According to r2SCAN, ordered W0.5Mo0.5Si2 in C2/m has a colour parameter L* of 74, a CIELAB a* of 0.00, a CIE 1976 b* coordinate of -6 and a CIE 1976 a,b chroma of 6. According to r2SCAN, In4Au3PdBa2 in P-4m2 has a colour parameter L* of 86, a CIELAB a* of 0.00, a CIE 1976 b* coordinate of 12 and a CIE 1976 a,b chroma of 12. At the r2SCAN level, IrRhTa6 in Pm-3 shows a colour parameter L* of 84, a CIELAB a* of 1, a CIE 1976 b* coordinate of -3 and a CIE 1976 a,b chroma of 3. At the r2SCAN level, Mg2IrPt in Fm-3m shows a colour parameter L* of 86, a CIELAB a* of -1, a CIE 1976 b* coordinate of 7 and a CIE 1976 a,b chroma of 7. At the r2SCAN level, Hf2BaN3 in Immm shows a colour parameter L* of 50, a CIELAB a* of 5, a CIE 1976 b* coordinate of -2 and a CIE 1976 a,b chroma of 5. At the r2SCAN level, CuHf2BaP4 in Cmcm shows a colour parameter L* of 73, a CIELAB a* of -1, a CIE 1976 b* coordinate of 0.00 and a CIE 1976 a,b chroma of 1. At the r2SCAN level, CuTaNbTe4 in Pm shows a colour parameter L* of 66, a CIELAB a* of 0.00, a CIE 1976 b* coordinate of -4 and a CIE 1976 a,b chroma of 4. At the r2SCAN level, Ga2Ba in Imma shows a colour parameter L* of 81, a CIELAB a* of 0.00, a CIE 1976 b* coordinate of -2 and a CIE 1976 a,b chroma of 2. At the r2SCAN level, Y6PdCu5 in Cmmm shows a colour parameter L* of 70, a CIELAB a* of 1, a CIE 1976 b* coordinate of 11 and a CIE 1976 a,b chroma of 11. According to r2SCAN, InVHfC in P63mc has a colour parameter L* of 78, a CIELAB a* of -2, a CIE 1976 b* coordinate of 7 and a CIE 1976 a,b chroma of 7. According to r2SCAN, ZrPd2Si in Cmcm has a colour parameter L* of 78, a CIELAB a* of -2, a CIE 1976 b* coordinate of 2 and a CIE 1976 a,b chroma of 3. According to r2SCAN, BaPt4Si12 in Im-3 has a colour parameter L* of 71, a CIELAB a* of 2, a CIE 1976 b* coordinate of -2 and a CIE 1976 a,b chroma of 3. At the r2SCAN level, RhPd3Sb2 in C2/m shows a colour parameter L* of 83, a CIELAB a* of 0.00, a CIE 1976 b* coordinate of 3 and a CIE 1976 a,b chroma of 3. According to r²SCAN+rVV10, Bi2Pd2Ba in P21/m has a colour parameter L* of 70, a CIELAB a* of 14, a CIE 1976 b* coordinate of 10 and a CIE 1976 a,b chroma of 17. According to r2SCAN, Zr2AsTe in P63/mmc has a colour parameter L* of 69, a CIELAB a* of 4, a CIE 1976 b* coordinate of 3 and a CIE 1976 a,b chroma of 5. At the r2SCAN level, RhSn in P213 shows a colour parameter L* of 78, a CIELAB a* of -4, a CIE 1976 b* coordinate of 7 and a CIE 1976 a,b chroma of 8.